Computed values

orthorhombic Mn2FeO3 (Ibam)
functional: DFT (r2SCAN)
ρ_calc: 4.57 g/cm3
formation energy ΔEcp relative to the most competing phases: 138 meV atom⁻¹
atomisation energy per atom: 4.92 eV/atom

Si3ON3Cl (P21/c), no spin
functional: r2SCAN+rVV10
ρ_calc: 2.48 g/cm3
atomisation energy per atom: 5.75 eV/atom

tetragonal MnAu2Sn3 (P-4m2)
functional: DFT (r2SCAN)
ρ_calc: 9.55 g/cm3
formation energy ΔEcp relative to the most competing phases: 53 meV atom⁻¹
atomisation energy per atom: 3.43 eV/atom
DOS at EF: 0.31 per eV per atom

hexagonal Mg2V3O8 (P63mc)
functional: r2SCAN+U
ρ_calc: 3.99 g/cm3
formation energy ΔEcp relative to the most competing phases: 53 meV atom⁻¹

orthorhombic K4(OCN)Br3 (Pnma)
functional: SCAN
ρ_calc: 2.51 g/cm3

triclinic Sr7Ga4HfTa4O24 (P1)
functional: DFT (r2SCAN)
ρ_calc: 7.22 g/cm3
formation energy ΔEcp relative to the most competing phases: 46 meV atom⁻¹
atomisation energy per atom: 6.26 eV/atom

tetragonal PbF2 (I4/mmm)
functional: DFT (r2SCAN)
ρ_calc: 9.27 g/cm3
formation energy ΔEcp relative to the most competing phases: 212 meV atom⁻¹
atomisation energy per atom: 3.87 eV/atom
measured: PbF2 (phase not stated): density = 8.24 g/cm³ (298 K), cohesive energy = 3.51 eV per atom (heats of formation)

cubic Ti2VAl (Fm-3m)
functional: DFT (r2SCAN)
ρ_calc: 4.51 g/cm3
atomisation energy per atom: 4.67 eV/atom
DOS at EF: 0.536 per eV per atom